Calculations on the (001) surface of C49 TiSi2 (Cmcm) (7.1 Å film) with DFT-PBEsol yield a specific surface energy of 1.86 J m⁻². Calculations on a neutral Li interstitial in zinc-blende ScN (F-43m) (32-atom cell, N-rich) with DFT (r2SCAN) yield a defect formation energy of 0.48 eV. Calculations on ordered Hf0.5Zr0.5N (11-20) (No. 187) (film 9.4 angstroms in thickness) with DFT-PBE yield an E_vac − EF of 3.80 eV. Calculations on a neutral vacant O site (next to 3 Ga and 1 Mg) in ordered Mg0.5Cd0.5Ga2O4 (No. 216) (supercell size: 28 atoms, reference: pure elements) with DFT-PBEsol yield a defect formation energy of 5.47 eV. With DFT-PBEsol, we obtain for P replacing As (8-fold site) in RbCd4As3 (No. 166) (1 out of 12) a unit-cell edge length a of 4.463 angstrom, a unit-cell edge length c of 36.56 angstrom, a doped-site bond distance d_avg, averaged over the 8 nearest neighbours of 2.859 angstrom and a relative change in volume per atom of -0.599 %. Calculations on a two-dimensional crystal of ordered As2Se1.5S1.5 with DFT-PBEsol (remark: doubtful) yield a VBM depth below vacuum of 5.39 eV. With DFT-PBE, we obtain for ordered Ge0.75Si0.25 (No. 156) (remark: doubtful: the gap is so narrow that the bands may be crossed or inverted) a theoretical Eg (direct) of 0.024 eV. With DFT (r2SCAN), we obtain for B20 cobalt monosilicide (001) (No. 198) (film 6.6 angstroms in thickness) a mean NN distance of 2.284 angstrom, a film thickness t from the outermost nuclear positions of 5.050 angstrom and a shortest interatomic distance of 2.264 angstrom. With DFT (r2SCAN), we obtain for CoNiSi2 (100) (No. 4) (film 13.2 angstroms in thickness) a D(E) averaged from about 0.2 eV below to about 0.2 eV above EF of 0.310 states/eV per atom. Calculations on a neutral Sr vacancy in Li2SrHfGe2 (P-62m) (36-atom cell) with DFT-PBE yield a largest displacement magnitude among host-lattice atoms of 0.256 angstrom. With DFT (r2SCAN), we obtain for the (110) surface of α-CsCl (Pm-3m) (17.2 Å film) an electron affinity of 0.43 eV. Calculations on Al2AsI (No. 8) with r2SCAN+rVV10 (remark: doubtful: it includes the strain energy of another functional's geometry) yield a ΔHf of -0.30 eV per atom.